First-principles data

At the RPBE//rev-vdW-DF2 level, Ir(CH₂CHCH₂)(CO)₃* + O* → Ir(CH₂CCH₂)(CO)₃* + OH* on Ir(211) predosed to 7.7 O per nm² (periodic surface cell of 1.82 square nanometres) (remark: the barrier may be too high, as the path starts above the reactants' lowest state; the clean surface was searched harder than the layer; the clean surface's cell may differ in width; the clean surface's value is doubtful) shows a transition-state energy relative to that on the clean surface, both referenced to the gas phase of 5.21 eV. According to optB88-vdW//rev-vdW-DF2, the reaction (CH3)2NNH2* → N(CH3)2* + NH2* on Ru(0001) precovered with 1.9 chd per nm² (1.59 nm² cell, chd: 1,3-cyclohexadiene) (remark: the same calculation in rev-vdW-DF2 missed its lab check on clean surfaces' barriers; the clean surface's cell may differ in width) has a transition-state energy relative to that on the clean surface, both referenced to the gas phase of 0.33 eV. According to r²SCAN+rVV10//rev-vdW-DF2, the reaction Mo(PF3)6* → Mo(PF3)5* + PF3* on Mo(110) precovered with 4.6 H per nm² (1.75 nm² cell) (remark: the same calculation in rev-vdW-DF2 missed its lab check on clean surfaces' barriers; only an estimate, as no saddle converged; it binds differently on the clean surface; the clean surface's value is doubtful) has a transition-state energy relative to that on the clean surface, both referenced to the gas phase of -1.08 eV. At the optB88-vdW//rev-vdW-DF2 level, the reaction Rh(MeCp)(chd)* → Rh(MeCp)* + chd* on Rh(211) precovered with 7.9 NH per nm² (1.78 nm² cell, chd: 1,3-cyclohexadiene) (remark: the same calculation in rev-vdW-DF2 missed its lab check on clean surfaces' barriers; DFT didn't follow the whole path; it binds differently on the clean surface; the clean surface's value is doubtful) shows a transition-state energy relative to that on the clean surface, both referenced to the gas phase of 3.38 eV.